DFT results

PBEsol on rescaled r2SCAN geometries run on cobalt monosilicide (CoSi) (P2₁3, #198), unsupported 0.66-nm-thick nanosheet with (100) faces, made, film of 12 atomic layers, two mixed Co/Si surfaces cut 0.87 Å above the underlying Co/Si layer, top surface covered with an ordered nitrogen adlayer of 5.2 atoms nm⁻² (remark: functionals differ widely on its moments) finished: maximum magnetic moment per atomic site = 0.33 μB, lowest site magnetic moment (largest moment taken as positive) = -0.01 μB, net magnetic moment per 13-atom cell (sum of atomic moments) = 0.82 μB
HSE06 run on wurtzite AlN with B on 25% of the cation sites, with the dopants confined to every second basal plane, stress-free, Al36B12N48 cell, single domain (remark: not checked against measurements) finished: second-order elastic constant C11 = 401 GPa, second-order elastic constant C12 = 137 GPa, second-order elastic constant C13 = 124 GPa, second-order elastic constant C33 = 429 GPa, second-order elastic constant C44 = 132 GPa